Compound; Theory; Remark; Thermodynamic energy threshold E_thr at 0 K [eV]
gas-phase dissociative electron attachment e⁻ + InMe2(NHMe) → InMe2⁻ + NHMe; r2SCAN-D4//ωB97X-D3(BJ); not checked against measurements; 1.51